First-principles data

Calculations on a Bi dopant on a Hf site in monoclinic hafnium oxide (P2_1/c) (charge 0, spin 1/2, about C1 symmetry) with HSE (remark: this charge is never the stable one) yield a spin population summed over all Bi atoms of 0.24 electrons, a spin population summed over all Hf atoms of 0.02 electrons and a spin population summed over all O atoms of 0.74 electrons.